DFT results

rVV10 gives FeNbF₆ in Fm3̄m, cubic (at 6 GPa) a net moment of 0.38 μB/atom.
hybrid DFT (HSE06) predicts that Mo₂IrCo in P4/mmm, tetragonal has a calculated band gap of 0.00 eV.
hybrid DFT (HSE06) predicts that Ba₂La₂Cu₂Se₃S₃ in Pm, monoclinic (+3% biaxial strain in the (001) plane) has a calculated band gap of 1.91 eV.
DD-r2SCANH predicts that SiF4 in I-43m has a calculated smallest direct gap of 16.21 eV.
DFT-PBEsol predicts that post-perovskite magnesium metagermanate has an elastic Debye temperature of 595.1 K.
rev-vdW-DF2 predicts that cubic nitrogen dioxide has an elastic constant C44 of 5.84 GPa and a Poisson's ratio (Hill average) of 0.223.
hybrid DFT (HSE06) gives In₆GaN₇ in R3, rhombohedral (+2.4% uniaxial strain along [1-100], other dimensions held) a calculated band gap of 0.60 eV.
DFT-PBEsol gives copper(II) hexafluorozirconate in P1̄, triclinic an energy of formation of -2.87 eV/atom.
PET-OMat-S (machine-learned potential) gives ordered LiBr₀.₅I₀.₅ in P4/mmm, tetragonal a volume of 24.3 Å³/atom.
PET-OMat-S (machine-learned potential) predicts that IrCo₂CuAl₄ in R3̄m, rhombohedral has a shear modulus (Hill average) of 57.38 GPa, a Young's modulus (Hill average) of 154.2 GPa, an elastic constant C11 of 286.4 GPa, an elastic constant C12 of 118.7 GPa, an elastic constant C13 of 88.31 GPa and an elastic constant C33 of 321.9 GPa.
PET-OMat-S (machine-learned potential) predicts that hafnium indium carbide MAX phase has an energy of formation of -0.74 eV/atom.
PET-MAD-S 1.6 (machine-learned potential) gives Pb2MgZnTe4 in Pm (remark: without LO-TO splitting) a top optical phonon of 270 cm-1.